compound & system & method & remark & result \\
\hline
single gas-phase pair of neutral B and Pt atoms & lowest-lying state found, rV(r)/(Z_1Z_2) in atomic units & scalar-relativistic r2SCAN & not checked against measurements & Coulomb screening factor for atoms 0.2 Å apart 0.220; Coulomb screening factor for atoms 0.25 Å apart 0.169; Coulomb screening factor for atoms 0.3 Å apart 0.133; Coulomb screening factor for atoms 0.35 Å apart 0.105; Coulomb screening factor for atoms 0.4 Å apart 0.0837; Coulomb screening factor for atoms 0.45 Å apart 0.0672 \\
an isolated pair of neutral Cs and Hg atoms & lowest electronic state found, the interaction energy over the bare nuclei's repulsion & scalar-relativistic r2SCAN & not checked against measurements & Coulomb screening factor for atoms 1.5 Å apart 0.00115; Coulomb screening factor for atoms 1.6 Å apart 0.000854; Coulomb screening factor for atoms 1.8 Å apart 0.000481; Coulomb screening factor for atoms 2 Å apart 0.000280; Coulomb screening factor for atoms 2.2 Å apart 0.000167; Coulomb screening factor for atoms 2.4 Å apart 0.000102 \\
single gas-phase pair of neutral Ti and Rb atoms & lowest-lying state found, rV(r)/(Z_1Z_2) in atomic units & scalar-relativistic r2SCAN & not checked against measurements; r2SCAN's free Ti atom has a configuration that isn't the lowest in CCSD(T) & Coulomb screening factor for atoms 1 Å apart 0.0112; Coulomb screening factor for atoms 1.1 Å apart 0.00824; Coulomb screening factor for atoms 1.2 Å apart 0.00610; Coulomb screening factor for atoms 1.3 Å apart 0.00450; Coulomb screening factor for atoms 1.4 Å apart 0.00330; Coulomb screening factor for atoms 1.5 Å apart 0.00242 \\
single gas-phase pair of neutral Ru and Sb atoms & lowest-lying state found, rV(r)/(Z_1Z_2) in atomic units & scalar-relativistic r2SCAN & not checked against measurements & Coulomb screening factor for atoms 0.35 Å apart 0.0938; Coulomb screening factor for atoms 0.4 Å apart 0.0738; Coulomb screening factor for atoms 0.45 Å apart 0.0598; Coulomb screening factor for atoms 0.5 Å apart 0.0494; Coulomb screening factor for atoms 0.6 Å apart 0.0339; Coulomb screening factor for atoms 0.7 Å apart 0.0227 \\
single gas-phase pair of neutral S and Te atoms & lowest-lying state found, rV(r)/(Z_1Z_2) in atomic units & scalar-relativistic r2SCAN & not checked against measurements & Coulomb screening factor for atoms 1.3 Å apart 0.00464; Coulomb screening factor for atoms 1.4 Å apart 0.00315; Coulomb screening factor for atoms 1.5 Å apart 0.00200; Coulomb screening factor for atoms 1.6 Å apart 0.00113; Coulomb screening factor for atoms 1.8 Å apart 2.7e-05; Coulomb screening factor for atoms 2 Å apart -0.000502 \\
an isolated pair of neutral Ca and Br atoms & lowest electronic state found, the interaction energy over the bare nuclei's repulsion & scalar-relativistic r2SCAN & not checked against measurements & Coulomb screening factor for atoms 1.2 Å apart 0.00690; Coulomb screening factor for atoms 1.3 Å apart 0.00516; Coulomb screening factor for atoms 1.4 Å apart 0.00380; Coulomb screening factor for atoms 1.5 Å apart 0.00269; Coulomb screening factor for atoms 1.6 Å apart 0.00180; Coulomb screening factor for atoms 1.8 Å apart 0.000533 \\
single gas-phase pair of neutral Be and Pt atoms & lowest-lying state found, rV(r)/(Z_1Z_2) in atomic units & scalar-relativistic r2SCAN & not checked against measurements; lacks spin-orbit coupling, which matters here & Coulomb screening factor for atoms 0.7 Å apart 0.0257; Coulomb screening factor for atoms 0.8 Å apart 0.0176; Coulomb screening factor for atoms 0.9 Å apart 0.0120; Coulomb screening factor for atoms 1 Å apart 0.00787; Coulomb screening factor for atoms 1.1 Å apart 0.00493; Coulomb screening factor for atoms 1.2 Å apart 0.00285 \\
single gas-phase pair of neutral Mn and Rh atoms & lowest-lying state found, rV(r)/(Z_1Z_2) in atomic units & scalar-relativistic r2SCAN & not checked against measurements & Coulomb screening factor for atoms 0.25 Å apart 0.176; Coulomb screening factor for atoms 0.3 Å apart 0.136; Coulomb screening factor for atoms 0.35 Å apart 0.107; Coulomb screening factor for atoms 0.4 Å apart 0.0849; Coulomb screening factor for atoms 0.45 Å apart 0.0683; Coulomb screening factor for atoms 0.5 Å apart 0.0557 \\